At the PET-OMat-S (machine-learned potential) level, the Ba-La-Co compound BaLa2Co (R3m, rhombohedral) shows a shear modulus (Hill average) of 10.23 GPa, a Young's modulus (Hill average) of 25.93 GPa, an elastic constant C11 of 36.86 GPa, an elastic constant C12 of 18.07 GPa, an elastic constant C13 of 9.08 GPa and an elastic constant C33 of 26.18 GPa. At the SevenNet-0 (machine-learned potential) level, Pt4Ni5 (I4/mmm) shows a shear modulus (Hill average) of 70.76 GPa, a Young's modulus (Hill average) of 192.0 GPa, an elastic constant C11 of 336.8 GPa, an elastic constant C12 of 142.4 GPa, an elastic constant C13 of 196.2 GPa and an elastic constant C33 of 263.9 GPa. At the PET-OMat-S (machine-learned potential) level, Ti4Co16Cu3Ni (P-43m) shows a shear modulus (Hill average) of 72.37 GPa, a Young's modulus (Hill average) of 189.1 GPa, a highest zone-centre vibration of the computed cell of 394.9 cm⁻¹, an energy of mixing from TiCo4Cu and TiCo4Ni in the F-43m structure of -0.299 meV/atom, a Poisson's ratio (Hill average) of 0.306 and a longitudinal speed of sound in a polycrystal of 5.703 km/s. At the MACE-MPA-0 (machine-learned potential) level, the Ti-Co-Cu compound Ti2Co5Cu (I4/mmm, tetragonal) shows a shear modulus (Hill average) of 89.27 GPa, a Young's modulus (Hill average) of 233.2 GPa, a highest zone-centre vibration of the computed cell of 303.6 cm⁻¹, a Poisson's ratio (Hill average) of 0.306, a longitudinal speed of sound in a polycrystal of 6.327 km/s and a transverse speed of sound in a polycrystal of 3.343 km/s. According to MACE-MPA-0 (machine-learned potential), the barium copper cadmium sulfide Ba2Cu2Cd2S5 (C2/m, monoclinic) has a shear modulus (Hill average) of 15.76 GPa, a Young's modulus (Hill average) of 41.43 GPa, a Poisson's ratio (Hill average) of 0.314, a longitudinal speed of sound in a polycrystal of 3.443 km/s, a transverse speed of sound in a polycrystal of 1.793 km/s and an elastic Debye temperature of 206.4 K. According to MACE-MPA-0 (machine-learned potential), the magnesium yttrium sulfide MgY2S3 (I4/mmm, tetragonal) has a shear modulus (Hill average) of 44.81 GPa, a Young's modulus (Hill average) of 114.5 GPa, an elastic constant C11 of 142.6 GPa, an elastic constant C12 of 75.31 GPa, an elastic constant C13 of 41.64 GPa and an elastic constant C33 of 170.8 GPa. At the PET-OMAD-S (machine-learned potential) level, Sc2Ag2Ti2Se7S (Cm) shows a shear modulus (Hill average) of 20.33 GPa, a Young's modulus (Hill average) of 55.43 GPa, a highest zone-centre vibration of the computed cell of 329.4 cm⁻¹, an energy of mixing from ScAgTiS4 and ScAgTiSe4 in the Imma structure of 3.207 meV/atom, a Poisson's ratio (Hill average) of 0.363 and a longitudinal speed of sound in a polycrystal of 4.269 km/s. According to GGA-PBEsol, the ruthenium iron phosphide RuFeP4 (P2/m, monoclinic) has a shear modulus (Hill average) of 154.2 GPa, a Young's modulus (Hill average) of 368.9 GPa, a Poisson's ratio (Hill average) of 0.196, a longitudinal speed of sound in a polycrystal of 8.362 km/s and a transverse speed of sound in a polycrystal of 5.143 km/s. At the PBEsol+U level, the lead titanium tin oxide Pb2TiSnO6 (P4/mmm, tetragonal) shows a shear modulus (Hill average) of 91.52 GPa, a Young's modulus (Hill average) of 234.2 GPa, an elastic constant C11 of 299.9 GPa, an elastic constant C12 of 125.3 GPa, an elastic constant C13 of 109.7 GPa and an elastic constant C33 of 303.9 GPa. According to MACE-MPA-0 (machine-learned potential), the Co-Ni compound CoNi3 (R-3m, rhombohedral) has a shear modulus (Hill average) of 101.5 GPa, a Young's modulus (Hill average) of 263.0 GPa, an elastic constant C11 of 374.1 GPa, an elastic constant C12 of 147.3 GPa, an elastic constant C13 of 121.2 GPa and an elastic constant C33 of 397.6 GPa. At the PET-MAD-S 1.6 (machine-learned potential) level, As8Cd4GeSn3 (C2, monoclinic) shows a shear modulus (Hill average) of 23.82 GPa, a Young's modulus (Hill average) of 62.49 GPa, a highest zone-centre vibration of the computed cell of 239.2 cm⁻¹, an energy of mixing from CdSnAs2 and CdGeAs2 in the I-42d structure of 5.209 meV/atom, a Poisson's ratio (Hill average) of 0.312 and a longitudinal speed of sound in a polycrystal of 3.958 km/s. According to SevenNet-0 (machine-learned potential), the zirconium gallium oxide Zr3GaO (Cmcm, orthorhombic) has a shear modulus (Hill average) of 41.44 GPa, a Young's modulus (Hill average) of 113.5 GPa, a Poisson's ratio (Hill average) of 0.370, a longitudinal speed of sound in a polycrystal of 5.358 km/s, a transverse speed of sound in a polycrystal of 2.437 km/s and an elastic Debye temperature of 317.4 K. According to PET-OMAD-S (machine-learned potential), MgPb2S3SnTe (P-1, triclinic) has a shear modulus (Hill average) of 23.98 GPa, a Young's modulus (Hill average) of 61.65 GPa, a highest zone-centre vibration of the computed cell of 257.5 cm⁻¹, a Poisson's ratio (Hill average) of 0.285, a longitudinal speed of sound in a polycrystal of 3.518 km/s and a transverse speed of sound in a polycrystal of 1.929 km/s. At the MACE-MPA-0 (machine-learned potential) level, the strontium iridium germanide Sr2IrGe (Amm2, orthorhombic) shows a shear modulus (Hill average) of 16.69 GPa, a Young's modulus (Hill average) of 43.95 GPa, a Poisson's ratio (Hill average) of 0.316, a longitudinal speed of sound in a polycrystal of 3.118 km/s, a transverse speed of sound in a polycrystal of 1.616 km/s and an elastic Debye temperature of 176.1 K. At the PET-MAD-S 1.6 (machine-learned potential) level, the Au-Cu-Sn compound AuCu2Sn3 (P-3m1, trigonal) shows a shear modulus (Hill average) of 27.99 GPa, a Young's modulus (Hill average) of 75.48 GPa, an elastic constant C11 of 111.4 GPa, an elastic constant C12 of 75.68 GPa, an elastic constant C13 of 54.88 GPa and an elastic constant C33 of 154.9 GPa. At the PET-OMat-S (machine-learned potential) level, the Hf-Ti-V-Mo compound Hf2TiVMo8 (P-4m2, tetragonal) shows a shear modulus (Hill average) of 57.04 GPa, a Young's modulus (Hill average) of 156.2 GPa, an elastic constant C11 of 280.8 GPa, an elastic constant C12 of 146.6 GPa, an elastic constant C13 of 169.4 GPa and an elastic constant C33 of 256.9 GPa.